Computed values

| Crystal | Case | Theory | Shortest Zn-Al distance [Å] | Shortest Zn-Sc distance [Å] | Expansion normal to the boundary, relative to the clean one [Å] |
|---|---|---|---|---|---|
| L12 Al3Sc Σ5 (310)[001] symmetric tilt boundary with Zn replacing Sc | solute coverage of 1.89 nm⁻² | r²SCAN | 2.76 | 2.95 | -0.07 |